Simulation summary

| Compound | Space group | Functional | Result |
|---|---|---|---|
| Ag6IrF12 | R-3 | r²SCAN | resistivity × MFP, worst axis 151 ×10⁻¹⁶ Ω m²; transport spin polarization -100 % |
| Sc4NbCo5 | P4/mmm | r²SCAN | resistivity × MFP, worst axis 86.2 ×10⁻¹⁶ Ω m² |
| K2Ag2SrCl6 | C2/m | r²SCAN+rVV10 | theoretical band gap 3.43 eV |
| NaFe2I8 | C2/m | r²SCAN+U+rVV10 | theoretical Eg^SOC 0.00 eV |
| Ac2BiNiO6 | C2/m | r²SCAN+U | Ni quadrupolar coupling constant CQ (absolute value) 8.83 MHz; highest ν_NQR(Ni) 4.42 MHz; Ac-site Vzz -25.9 ×10²¹ V/m²; EFG asymmetry (Ac) 0.93 |
| V4O7F5 | P1 | r²SCAN+U | 3d-projected electron count per V site in the occupied bands 2.8; mean energy of the filled vanadium 3d states measured from the valence band edge -4.54 eV; 2p-projected electron count per O site in the occupied bands 4.6; mean energy of the filled oxygen 2p states measured from the valence band edge -3.62 eV; 2p-projected electron count per F site in the occupied bands 5.6; mean energy of the filled fluorine 2p states measured from the valence band edge -4.61 eV |
| BaAgSn3 | I4mm | r²SCAN | nearest-neighbour Ag–Sn distance 2.75 angstrom; nearest-neighbour Ba–Sn distance 3.76 angstrom |
| BaMgMnTe3 | Cmcm | r²SCAN | mean atomic spin moment of manganese including its induced spin density 4.91 μB |